Compound & Symmetry & Theory & net magnetic moment μ [Bohr magnetons per atom] \\
\hline
SmOsGe3 & I4mm & r2SCAN & 1.1 \\